With r2SCAN+rVV10, we obtain for Cmce P(010) on Fm-3m RbI(110) a work of separation of 0.244 J/m², a shortest distance across of 3.57 Å and an interface dipole of 0.287 eV.
With r2SCAN+rVV10 with HSE06 band edges, we obtain for the MoO3/Bi2Se3 vdW heterojunction (remark: unreliable, as it has next to no gap) an electron barrier from the lower sheet into the upper of -0.524 eV.
With r2SCAN+rVV10 with HSE06 band edges, we obtain for a film of I41/amd TbVO4 (110) on P21/c Ba2TiO4 (010) (remark: 4f levels left out) a valence offset (film less substrate) of -2.01 eV and a conduction offset (film less substrate) of -3.32 eV.
Calculations on the Ca(OH)2/PdS2 vdW heterojunction with r2SCAN+rVV10 yield a binding energy of 12.9 meV/Å², a spacing of 2.23 Å and an interface dipole of -0.183 eV.
With r2SCAN+rVV10 with HSE06 band edges, we obtain for Fd-3m C(110) on F-43m CdS(110) a valence offset (film less substrate) of 0.156 eV and a conduction offset (film less substrate) of 3.35 eV.
With r2SCAN+rVV10, we obtain for Ni (001)/HfSiO4 (100) a spacing of 1.65 Å.
Calculations on R-3m Bi2Te3 (0001) with a P-6m2 TaN (10-11) overlayer with r2SCAN+rVV10 yield a shortest distance across of 2.82 Å.
Calculations on a film of C2/m As2Te3 (001) on P43212 Cu2S (100) with r2SCAN+rVV10 with HSE06 band edges yield a valence offset (film less substrate) of 0.155 eV and a conduction offset (film less substrate) of -0.497 eV.
Calculations on Fm-3m CaS (100) with a F-43m InSb (100) overlayer with r2SCAN+rVV10 yield a work of separation of 0.428 J/m², a shortest distance across of 2.74 Å and an interface dipole of 1.05 eV.
With r2SCAN+rVV10 with HSE06 band edges, we obtain for a film of P21/m PbTi3O7 (001) on P63/m Si3N4 (0001) a valence offset (film less substrate) of -1.54 eV and a conduction offset (film less substrate) of -4.05 eV.
Calculations on Ag3Ni on top of amorphous HfO2 with r2SCAN with HSE06 band edges (remark: a learned potential made the glass; doubtful) yield a hole barrier of 3.73 eV.
Calculations on P63/mmc C(0001) on Fm-3m PbTe(100) with r2SCAN+rVV10 (remark: this method failed a lab check: work of separation) yield a work of separation of 0.273 J/m².
With r2SCAN+rVV10, we obtain for BN on ZrSSe a binding energy of 15.0 meV/Å², a spacing of 3.43 Å and an interface dipole of -0.178 eV.
Calculations on MgCrO4 (magnesium chromate) (space group Cmcm) (partner: Ag(111), face: (1 1 2)) with r2SCAN+rVV10 yield a work of adhesion to Ag(111) by r2SCAN+rVV10 of 0.67 J/m², a wetting ratio with Ag(111) by r2SCAN+rVV10 of 0.28 and an energy of the interface with Ag(111) by r2SCAN+rVV10 of 1.21 J/m².
Calculations on I4/mmm TaNi2 (001) with a Pm-3m TmAu (100) overlayer with r2SCAN+rVV10 yield a work of separation of 3.93 J/m², a shortest distance across of 2.63 Å and a contact potential of -1.58 eV.
Calculations on a film of P213 ZrOS (100) on Pm-3m BaSnO3 (100), coincidence cell 2 with r2SCAN+rVV10 with HSE06 band edges yield a valence offset (film less substrate) of 1.73 eV and a conduction offset (film less substrate) of 2.63 eV.